First-principles data

The (01-15) surface of Pd3Sn2Se2 in R-3m was studied in r²SCAN+rVV10, where its surface energy equals 0.7 J/m^2.